When Pd at the Rh(111)/β-Si$_3$N$_4$(0001) coincidence interface (one solute atom per 1.56 nm², matched at 25:3 surface cells, rotated by 30°, Si3N4 strained by 2% and 2%) is calculated with RPBE (remark: not checked against measurements; an idealized interface, with no sites tried inside the Si3N4), the minimum segregation energy over all sites, relative to a substitutional site in bulk Rh (negative if bound) is -0.47 eV.